[DD-RSH-CAM] α-Al2O3, Y_Al defect (remark: the carriers may be the host's own): ZPL (e⁻ capture at q = +1) = 8.29 eV, lattice reorganization energy λ (e⁻ capture, initial q = +1) = 1.88 eV, mean phonon energy E_ph for capture of an electron by the +1 charge state = 75 meV, lower bound on the electron–phonon coupling strength (Huang–Rhys S) for electron capture at defect charge +1 = 25.1, classical energy barrier to non-radiative electron capture by the defect in charge state +1 = 5.45 eV, PL band maximum ħω_max for radiative capture of a CBM electron in charge state +1 = 6.40 eV
[r2SCAN+rVV10] a free-standing (101) film of 8 cation layers cut from polar orthorhombic (Pca21) HfO2, polar axis c, with 2 × (O replaced by 2 F) on each face per 36 Å² cell (remark: not checked against measurements; it may have no barrier to the lower form; only metastable): cation interlayer relaxation Δd_1,2 vs. bulk (counted from the P+ surface) = 0.8 %, cation interlayer relaxation Δd_2,3 vs. bulk (counted from the P+ surface) = -0.1 %, cation interlayer relaxation Δd_3,4 vs. bulk (counted from the P+ surface) = 0.1 %, cation interlayer relaxation Δd_4,5 vs. bulk (counted from the P+ surface) = 3.1 %, cation interlayer relaxation Δd_5,6 vs. bulk (counted from the P+ surface) = -0.3 %, cation interlayer relaxation Δd_6,7 vs. bulk (counted from the P+ surface) = 4.3 %
[r2SCAN on r2SCAN+rVV10 geometries] hydrogenated amorphous silicon carbonitride (SiCN:H) with 21% H (modelled as Si46N32C26H28), reaction Si-H + H2O → Si-OH + H2 of one molecule with one Si-H bond, at one 1.46 Å bond picked as typical, with the attacked Si bonded to 1 H and 3 N, and the leaving H to 1 Si (remark: the same calculation in r2SCAN+rVV10 missed its lab check on reaction energies; the glass is a bond-switching model; this glass's gap and easiest reactions may be those of defects): energy of reaction (referenced to the free gas and pristine glass, with the byproduct desorbed to the gas phase, negative when favorable) = -0.72 eV
[r2SCAN ΔSCF on r2SCAN+rVV10 geometries] AlN(0001) surface with three F atoms per four surface Al atoms, surface Al atom (bonded to 3 N and 2 F; 1.7 Å below the adsorbate-free surface's top heavy atom) beside reacted SiCl4 (split into Cl3Si (on F) and Cl (on Al)), coverage 1.00 per nm² (remark: its lab check passed, but had no case like this; the slab has an unscreened polarization field; other products may be lower): Al 2p3/2 XPS shift due to final-state effects, measured from the substrate's own peak = 0.29 eV
[optB88-vdW//rev-vdW-DF2] SiH3SiHSiH3(ads) → SiH3SiH(ads) + SiH3(ads) on RhSi(011) with Si termination, MnP structure type, axes b < a < c (remark: the same calculation in rev-vdW-DF2 missed its lab check; an adsorbate has partly split): intrinsic activation energy of the surface step, from the adsorbed reactant = 0.46 eV
[B3LYP-D4/C-PCM] the first transition state in the aqueous oxidation of the Si-H bond of SiH(SiH3)2-H (a cluster model of silicon) by ClO⁻, 3 further explicit waters, etchant at 1 mol/L, multistep oxidation; at this point: Si-O forms: Si(central)–H(leaving) bond length = 1.543 Å, magnitude of the imaginary vibrational frequency = 52 cm^-1, length of the partially formed Si-O bond = 2.178 Å, angle between the forming bond and the leaving-group bond = 176 degrees
[RPBE//rev-vdW-DF2] the reaction HBr* → Br* + H* on Mo(321) (remark: not checked against measurements): energy of reaction with all species adsorbed separately = -2.77 eV
[rev-vdW-DF2//r2SCAN+rVV10] H-covered GaN(0001), reaction InCH3(g) → InCH3* (adsorption of a growth species), H on three top atoms in four, 1.05 nm² cell (remark: not checked against measurements): energy change on adsorption ΔE = -1.97 eV